Y2TeO6 in P2_12_12_1, electrons as charge carriers | HSE06 with spin–orbit coupling | thermoelectric power (TEP) at 900 K with doping of 1e+18 per cubic centimetre -568 uV/K | thermoelectric power (TEP) at 900 K with doping of 1e+19 per cubic centimetre -370 uV/K | thermoelectric power (TEP) at 900 K with doping of 1e+20 per cubic centimetre -184 uV/K | thermoelectric power (TEP) at 900 K with doping of 1e+21 per cubic centimetre -37 uV/K
2H-moly disulfide in P6_3/mmc | r2SCAN+rVV10 | sum of the 0 K compliance matrix elements S11 and S12 3.58 1/TPa | 0 K compliance matrix element S13 -1.32 1/TPa | 0 K compliance matrix element S33 27.9 1/TPa
Sc4BiS2 in Cmcm | DFT (r2SCAN) | one-dimensional rms displacement of Sc atoms at 0 K 0.049 Å | one-dimensional rms displacement of Bi atoms at 0 K 0.033 Å | one-dimensional rms displacement of S atoms at 0 K 0.047 Å
wurtzite ZnO in P63mc | DFT (r2SCAN) | largest electro-optic tensor element r_ij 4.06 pm/V | largest EO figure of merit n³r 37.7 pm/V | largest electro-optic n³r normalised to the permittivity along the field 3.89 pm/V
Na2UTeO7 in Ama2 | DFT (r2SCAN) | powder SHG coefficient 1.29 pm/V | largest nonlinear optical coefficient d with fundamental and second harmonic polarised in the same direction 2.11 pm/V | Miller's ratio 0.063 pm/V
Ge4SiS6 in Cc, valence-band holes | HSE06 with spin–orbit coupling | max. power factor/τ (T = 300 K) 6.7 ×10¹⁰ W/(m K² s) | max. power factor/τ (T = 600 K) 10 ×10¹⁰ W/(m K² s) | max. power factor/τ (T = 900 K) 13 ×10¹⁰ W/(m K² s)
CaNiOTe in P2_1/m | DFT (r2SCAN) | ΔE_hull 198 meV atom⁻¹ | atomization energy per atom 4.47 eV per atom | density ρ 5.45 g cm⁻³ | ΔH_f (incl. SOC) -1.506 eV per atom
BaSn2IF5 in Pmma, holes | HSE06 with spin–orbit coupling | thermoelectric power (TEP) at 900 K with doping of 1e+18 per cubic centimetre 630 uV/K | thermoelectric power (TEP) at 900 K with doping of 1e+19 per cubic centimetre 432 uV/K | thermoelectric power (TEP) at 900 K with doping of 1e+20 per cubic centimetre 236 uV/K | thermoelectric power (TEP) at 900 K with doping of 1e+21 per cubic centimetre 75 uV/K
lead pyroantimonate in Ima2, 600 K | DFT (r2SCAN) | intragrain lattice thermal conductivity along a for a grain size of 100 nm 1.3 W/m·K | phonon thermal conductivity in the b direction inside one 100 nm grain 1.1 W/m·K | intragrain lattice thermal conductivity along c for a grain size of 100 nm 1.1 W/m·K
Sr6YMn(BO3)6 in P-1, at 300 K | r2SCAN+U | ω at 50% κ_ph accumulation (100 nm grains) 58 cm⁻¹ | ω at 90% κ_ph accumulation (100 nm grains) 178 cm⁻¹
vanadium aluminium carbide in R3m | DFT (r2SCAN) | electron-phonon coupling strength 0.39 | relative contribution of the three lowest phonon branches to λ 35 % | T_c 0.50 K | T_c^aniso 0.48 K | Tc (McMillan) 0.58 K | Allen–Dynes T_c 0.58 K
ilmenite zinc tin trioxide, electrons as charge carriers | r2SCAN with spin–orbit coupling | thermoelectric power (TEP) at 900 K with doping of 1e+18 per cubic centimetre -448 uV/K | thermoelectric power (TEP) at 900 K with doping of 1e+19 per cubic centimetre -254 uV/K | thermoelectric power (TEP) at 900 K with doping of 1e+20 per cubic centimetre -96 uV/K